Simulation summary

Q: What does PBE+rVV10L give for the (001) tetragonal LaC₂ surface (I4/mmm) (13.1 Å thick film)?
A: The WF is 4.07 eV.

Q: What does LDA give for In4SbP3 (P-43m)?
A: The crystal density is 5.204 g/cm^3, the average nearest-neighbor distance ⟨dNN⟩ is 2.576 Å, the a-axis length is 5.991 Å, the mean P–neighbor distance (4 nearest neighbors) is 2.555 Å and the mean Sb–neighbor distance (4 nearest neighbors) is 2.719 Å.